Computed values

r²SCAN predicts that cleavage along the (001) plane of hafnium disilicide (Cmcm, No. 63) (C49 structure, axes c < a < b, cut between atomic planes 1.82 Å apart, with Hf and Si outermost on both sides) (remark: not checked against measurements) has a relaxed work of separation (both faces together, in the 1×1 cell) of 3.03 J/m², a rigid work of separation (both faces together, unrelaxed) of 3.46 J/m², a peak traction (in rigid separation) of 31.4 GPa, an opening at the peak traction of 0.52 Å and a rigid work of separation per broken bond of 0.64 eV.
r2SCAN on rescaled PBEsol geometries predicts that cleavage along a (0001) plane doped with Sn at Co sites in cobalt (P6$_{3}$/mmc, No. 194) (Sn areal density 4.78 nm⁻², i.e. 1 per 4 in-plane primitive cells, uncharged cell, interlayer spacing 1.98 Å at the cut) (remark: not checked against measurements) has a relaxed work of separation (both faces together) of 2.59 J/m².
RPBE on rescaled r2SCAN geometries gives cleavage along the (110) plane of aluminum (Fm$\bar{3}$m, No. 225) (cut across the 1.41 Å interlayer gap) (remark: not checked against measurements) a relaxed work of separation (both faces together, in the 1×1 cell) of 1.855 J/m², a rigid work of separation (both faces together, unrelaxed) of 1.893 J/m² and a peak traction (in rigid separation, estimated at r2SCAN's peak opening) of 11.1 GPa.
PBEsol on rescaled r2SCAN geometries gives cleavage on the (0001) plane of La2O3 (P-3m1) (A-type structure, cut between atomic planes 1.79 Å apart, with O outermost on both sides) (remark: not checked against measurements) a relaxed work of separation (both faces together, in the 1×1 cell) of 1.535 J/m², a rigid work of separation (both faces together, unrelaxed) of 1.554 J/m² and a peak traction (in rigid separation, estimated at r2SCAN's peak opening) of 13.8 GPa.